Sn diffusion along the Σ11 (113)[1-10] symmetric tilt grain boundary in fcc Rh was studied in PBEsol (remark: the same calculation in r2SCAN missed its lab check), where its E_segr vs the solute in its ground-state site in bulk Rh (<0 = bound) equals -0.32 eV. Within RPBE, Ge migration along the Ti-terminated Rh(111)/TiN(111) coincidence interface (16:13 heterointerface supercell, azimuthal angle 13.9°, misfit strain of -0.4% and -0.4% accommodated in TiN) (remark: the same calculation in r2SCAN missed its lab check; an idealized interface; metastable, as the host can rebuild around the defect) is found to have an E_segr vs the solute in its ground-state site in bulk Rh (<0 = bound) of -0.10 eV.